{"formula": "rhombohedral LaAlO3", "sg": "R-3c", "case": "P migration by the interstitial mechanism, path: the lowest for long-range travel, charge -1", "xc": "DD-r2SCAN", "remark": "rough, as the host's stress is far from linear; depends on the cell's size; a rival form or path lies close; not checked against measurements", "migration volume (positive if pressure raises the barrier) [Å3]": 6.1, "dE_m/dε for in-plane biaxial strain, (001) plane (ε > 0 in tension) [meV/%]": -121, "min. dE_m/dε over orientations (uniaxial stress ∥ [100], tensile ε > 0) [meV/%]": -70, "upper limit over orientations of the slope of hopping barrier versus tensile strain, uniaxial loading along [100] [meV/%]": -6}
{"formula": "Ag", "case": "vacancy-mediated vanadium diffusion on the silver sublattice, path: the lowest for long-range travel", "xc": "DFT-r2SCAN", "remark": "a rival form or path lies close; the same calculation in PBEsol missed its lab check", "migration volume (positive if pressure raises the barrier) [Å3]": 2.8, "lowest slope of migration energy vs. tensile biaxial strain in the (111) plane among hop orientations [meV/%]": -33, "dE_m/dε for in-plane biaxial strain, (111) plane (ε > 0 in tension, max. over orientations) [meV/%]": -7, "min. dE_m/dε over orientations (uniaxial stress ∥ [100], tensile ε > 0) [meV/%]": -53, "upper limit over orientations of the slope of hopping barrier versus tensile strain, uniaxial loading along [100] [meV/%]": 22}
{"formula": "zinc-blende GaAs", "sg": "F-43m", "case": "Pd migration by the interstitial mechanism, path: the lowest for long-range travel, charge 0", "xc": "DFT-r2SCAN", "remark": "a rival form or path lies close; an unconfirmed saddle; this method missed its lab check", "migration volume (positive if pressure raises the barrier) [Å3]": -4.7, "lowest slope of migration energy vs. tensile biaxial strain in the (001) plane among hop orientations [meV/%]": 23, "dE_m/dε for in-plane biaxial strain, (001) plane (ε > 0 in tension, max. over orientations) [meV/%]": 27, "min. dE_m/dε over orientations (uniaxial stress ∥ [110], tensile ε > 0) [meV/%]": -1, "upper limit over orientations of the slope of hopping barrier versus tensile strain, uniaxial loading along [110] [meV/%]": 28}